Simulation summary

Within GGA-PBEsol, Hf2MnCo3 (R-3m) (-1.5% biaxial strain in the (0001) plane, other dimensions held) (remark: doubtful) is found to have a MAE (positive for easy axis) of -0.221 meV/atom and a magnetocrystalline anisotropy energy density (positive for an easy axis) of -2.772 MJ/m³. Within AM05, MoCo3Si5 (I-4m2) is found to have a ΔH_f of -0.50 eV atom⁻¹. Within vdW-DF-cx, LaAuZn2Si (Imm2) is found to have a DOS within ~0.2 eV of E_F of 0.356 states/eV per atom. Within HSE, TiSiC2 (Pmc21) (lattice fixed to that of HfSiC2) is found to have a calculated smallest direct gap of 1.396 eV. Ta3N5 (Cmcm) was studied in HSE06@PBE, where its calculated bandgap equals 2.45 eV. ordered SnS1.5Se0.5 (P3m1) (biaxially strained by +1% in the (0001) plane) was studied in r2SCAN+D3(BJ), where its average electron effective mass equals 0.38 m_0. ordered Ga0.8Al0.2As (I-4) (under biaxial strain of +1.5% in the (001) plane, other dimensions fixed) was studied in r²SCAN, where its lowest zone-center optical phonon frequency (negative if imaginary) equals 94.44 cm-1. Within LAK, Mo3Au (Pm-3n) is found to have a DOS within ~0.2 eV of E_F of 0.682 states/eV per atom. ordered Zr0.5Ti0.5PdSi (R3m) (biaxially strained by +0.8% in the (11-20) plane) was studied in GGA-PBEsol, where its cell volume per atom equals 17.5 A^3/atom. Sc4ZrZn5 (P4/mmm) was studied in r2SCAN+D3(BJ), where its DOS within ~0.2 eV of E_F equals 0.766 states/eV per atom. Within vdW-DF-C09, Pt5Zn (P4/mmm) is found to have a ΔH_f of -0.20 eV atom⁻¹. Within GGA-PBEsol, Fe3Mo (Pm-3n) is found to have a bulk modulus B of 236 GPa.